Simulation summary

## CH₃CHI(ad) on a Mo(110) slab preloaded with 2.3 acac ligands per nm², 1.75 nm² cell, acac: acetylacetonate
RPBE//rev-vdW-DF2 results
remark: the same calculation in rev-vdW-DF2 missed its lab check on clean surfaces; an adsorbed state may be short-lived; the layer has a lower arrangement that the search missed
formation energy (against CH4(g), HI(g) and H2(g)): 2.86 eV

## O interstitial near the amorphous HfO₂/amorphous In₂O₃ interface, 1.1 Å into the amorphous In2O3 from interface 2, bonded to 2 In + 1 O at charge +2, bonded to 1 Hf + 3 In at charge -2, Fermi level at the VBM of amorphous In2O3, against O2 molecules
HISS results
remark: one site in one model; includes a wider rearrangement of the stack; not converged with the cell's size; not checked against measurements
formation energy (charge -2): 5.04 eV

## V_O in amorphous Sn-Zn-O (Sn:Zn = 1:2 at. ratio), mean over 5 sampled sites with 2 Sn + 2 Zn around O, Fermi level at the conduction band bottom, relative to ½O₂
HSE06 results
remark: a learned potential made the glass; not checked against measurements; some of its traps are shallow in r2SCAN, and may ionise in a larger cell
formation energy (charge 0): 3.24 eV

## near-interface N_O in an a-Al₂O₃/a-InGaZn₄O₇ stack, 0.0 Å into the amorphous Al2O3 from interface 1, at a site bonded to 2 Al + 2 Zn, Fermi level at the VBM of amorphous InGaZn4O7, against N2 molecules and O2 molecules
HISS results
remark: one site in one model; not converged with the cell's size; not checked against measurements
formation energy (charge +1): 3.03 eV

## atomic H adsorbed on IrSi(011) (indexed with b < a < c, Si termination) pre-dosed to 8.9 CH₃ per nm², surface cell area 1.57 nm²
r2SCAN+rVV10//rev-vdW-DF2 results
remark: the same calculation in rev-vdW-DF2 missed its lab check on clean surfaces; the layer has a lower arrangement that the search missed
formation energy (against H2(g)): -0.79 eV
change in adsorption energy from the clean surface (positive if weaker): -0.26 eV

## interstitial O near the interface of amorphous HfO2 on amorphous SiO2, 6.0 Å into the amorphous HfO2 from interface 1, bonded to 2 O at charge +2, bonded to 3 Hf at charge -2, Fermi level at the VBM of amorphous HfO2, against O2 molecules
r²SCAN results
remark: one site in one model; not checked against measurements
formation energy (charge +2): -0.34 eV
formation energy (charge +1): 0.11 eV
formation energy (charge 0): 0.76 eV

## adsorbed AlH₃I on θ-CuAl₂(101) with mixed Al/Cu termination
RPBE//rev-vdW-DF2 results
remark: the same calculation in rev-vdW-DF2 missed its lab check
formation energy (against Al(s), HI(g) and H2(g)): -0.92 eV

## Rh(cyclo[C(CHCH₃)CHCHCHCH])(chd) at Rh(100), chd: 1,3-cyclohexadiene
optB88-vdW//rev-vdW-DF2 results
remark: the same calculation in rev-vdW-DF2 missed its lab check; a bond is so stretched that an adsorbate may be little more than its pieces; an adsorbate's ring lies on the surface, and has nearly left its metal
formation energy (against Rh(s), CH4(g) and H2(g)): 9.30 eV

## SiH₂Cl on Si-terminated tetragonal WSi₂(112) in the presence of preadsorbed fluorine (12.1 × 10¹⁴ atoms/cm²), surface cell area 1.24 nm²
optB88-vdW//rev-vdW-DF2 results
remark: the same calculation in rev-vdW-DF2 missed its lab check on clean surfaces; the surface itself rearranges; the layer rearranges into a higher form than its reference, and a lower one may exist; the layer has a lower arrangement that the search missed; the search may have missed a lower arrangement of the layer; may include a further rebuilding of the surface
formation energy (against SiH4(g), HCl(g) and H2(g)): -1.33 eV
change in adsorption energy from the clean surface (positive if weaker): 0.43 eV

## cyclo[C(CH₂CH₃)CH₂CH₂CH₂CH₂](ads) on CoSi₂(110), Co/Si-terminated
rev-vdW-DF2 results
remark: this method missed its lab check
formation energy (against CH4(g) and H2(g)): 4.61 eV

## near-interfacial V_O in an amorphous ZrO₂/SiO₂ bilayer, both layers amorphous, at a depth of 2.7 Å in amorphous SiO₂ from interface 2, 2-fold coordinated by Si, E_F = E_VBM of a-ZrO₂, relative to molecular O₂
HISS results
remark: one site in one model; not converged with the cell's size; not checked against measurements
formation energy (charge +2): -0.92 eV
formation energy (charge +1): 3.18 eV

## a C vacancy near the interface of SiO2 on 4H-SiC(11-20), 2.3 Å into the 4H-SiC from interface 1, at a site bonded to 4 Si, Fermi level at the VBM of 4H-SiC, against graphite
HISS results
remark: one site in one model; not checked against measurements
formation energy (charge +2): 1.38 eV